Computed values

Within DFT-HSE06, the (100) surface of Hf2CuIn (I4/mmm) (8.8 Å film) is found to have a N(E) within ~0.2 eV of E$_F$ of 0.612 states/eV per atom.
Within DFT-r2SCAN, As replacing P in trigonal Co$_2$CaP$_2$ (P3$_2$21, no. 154) (5.56% As doping) is found to have a calculated highest occupied to lowest unoccupied eigenvalue gap of 0.159 eV.
hexagonal Cu$_2$Pd$_6$Ge (P$\bar{6}$2m, no. 189) was studied in HISS, where its N(E) within ~0.4 eV of E$_F$ equals 0.273 states/eV per atom.
The (11-20) surface of InAl2P2Sb (P3m1) (6.1 Å film) was studied in DFT-r2SCAN, where its EA equals 4.76 eV.
Within MS1, the (110) surface of MgRuGa (I4mm) (13.5 Å film) is found to have a N(E) within ~0.2 eV of E$_F$ of 0.493 states/eV per atom.
Within DFT-HSE06, Mo replacing Ta (site 1 of 2) in hexagonal Nb$_5$Ta$_3$N$_8$ (P$\bar{6}$m2, no. 187) (16.7% Mo doping) is found to have a N(E) within ~0.4 eV of E$_F$ of 0.151 states/eV per atom.
A neutral vacant Sn site (site 1 of 3) in trigonal NbSn$_3$TiS$_{10}$ (P3m1, no. 156) (45-atom host supercell) was studied in r²SCAN+D3(BJ), where its N(E) within ~0.4 eV of E$_F$ equals 0.420 states/eV per atom.
Within DFT-PBEsol, Cr replacing Zn in LiNbO3-type TiZnO$_3$ (R3c, no. 161) (on 1 of 8 sublattice sites) (remark: doubtful: the cell isn't fully relaxed) is found to have a ΔE$_{sub}$ of -0.05 eV.
rhombohedral Mn$_3$CrS$_6$ (R$\bar{3}$, no. 148) was studied in LDA+U, where its N(E) within ~0.4 eV of E$_F$ equals 0.364 states/eV per atom, its spin polarisation near the Fermi level equals 81.56 % and its maximum atom-resolved spin moment equals 3.929 μ_B.
the tetragonal TaYGe(100) surface (P4/nmm, no. 129) (10.0-Å-thick slab) was studied in DFT-r2SCAN, where its calculated band gap equals 0.00 eV.
Within DFT-PBEsol, Sn replacing vanadium in cubic Ir$_3$V (Pm$\bar{3}$m, no. 221) (on 1 of 8 sublattice sites) is found to have a ΔE$_{sub}$ of 1.65 eV.
The (100) surface of Al5P3As2 (C2) (4.4 Å film) was studied in PET-MAD-S 1.6 (machine-learned potential), where its specific surface energy equals 1.34 J/m^2.